Crystal	Symmetry	System	Method	Remark	Result
In2SeS4	C2/m, no. 12	-	rev-vdW-DF2	-	formation energy from the elements -0.39 eV atom⁻¹
tetragonal silicon(IV) sulfide	-	Ga(Si) center, 1 in 8	LDA	doubtful: the moment doesn't fit the electron count, so bands are partly filled on this k-mesh	net μ_spin per cell 0.662 μ_B; largest atomic spin magnetic moment 0.046 μ_B
Mn4PSbAs2	Cm	-	r2SCAN	doubtful: this method may have relaxed the cell to another structure than the given one	net magnetic moment μ 1.80 μB/atom
RbK3Na2As2	P3m1, no. 156	neutral Na(K) center (next to 4 As, 4 K and 3 Na), 32-atom cell	HSE06	-	calculated max. energy gap near EF 0.669 eV; calculated energy of the lowest unoccupied state relative to the highest occupied state 0.669 eV